Calculated properties

formula & space group & system & expt. & method & remark & result \\
\hline
Li$_{2}$Be$_{2}$GeS & P4mm & neutral S vacancy defect (VS), 24-atom cell, chemical potentials of the pure elements & - & DFT-LDA & doubtful: it includes the strain energy of another functional's geometry & formation energy 3.71 eV \\
ordered Ta$_{3}$Sn$_{0.25}$Ge$_{0.25}$Si$_{0.5}$ & Fm-3 & - & - & DFT-LDA & doubtful: it includes the strain energy of another functional's geometry & formation energy -0.19 eV/atom \\
Na$_{3}$SbO$_{4}$ & P2/c & substitutional N on the O site (NO) (5-fold site), 12.5% N doping & - & HSE06@PBE & - & calculated widest gap near the Fermi level 2.430 eV; calculated gap between filled and empty levels 2.430 eV; net spin moment of the cell 1 μB; largest spin moment on one atom 0.292 μB \\
TiRu2Al & P4/mmm & (110) surface, 8.5 Å film & - & DFT (PBEsol) & - & surface energy 2.66 J/m2 \\
InAlO3 & R3c & (11-20) surface, 7.7 Å film & - & vdW-DF-cx & - & electron affinity 4.85 eV \\
HfCoNiSi$_{2}$ & I-4m2 & (100) surface plane, 7.4 Å thick film & - & DFT (PBE) & - & density of states within about 0.2 eV of the Fermi level 0.755 states/eV per atom \\
C49 ZrSi$_{2}$ & - & (110) surface plane, 3.6 Å thick film & bulk ZrSi2 (Cmcm): band gap 0 eV (metallic, no gap) & r2SCAN meta-GGA & - & calculated band gap 0.00 eV \\
CrNbO$_{4}$ & I-4m2 & (100) surface plane, 5.8 Å thick film & - & r2SCAN meta-GGA & - & work function 4.75 eV \\
Zr$_{3}$GeO$_{8}$ & Cmmm & neutral H interstitial ($\mathrm{H_{i}}$), 24-atom cell, chemical potentials of the pure elements & - & optB88-vdW & doubtful: it includes the strain energy of another functional's geometry & formation energy 1.05 eV \\
Zr3CN2 & P-3m1 & (10-10) surface, 8.5 Å film & - & optB88-vdW & - & work function 3.85 eV \\
Nb$_{2}$CN & R-3m & substitutional Bi on the Nb site (BiNb), substitution level 1/14 & - & DFT (PBEsol) & doubtful: it includes the strain energy of another functional's geometry & substitution energy 6.97 eV \\
ordered In$_{0.5}$Al$_{0.5}$N & R3m & substitutional Zn on the In site (ZnIn), substitution level 1/7 & - & r2SCAN meta-GGA & - & lattice constant a 3.267 Å; lattice constant c 16.40 Å; mean distance from the doped site to its 4 nearest neighbours 2.014 Å; change in volume per atom -2.258 % \\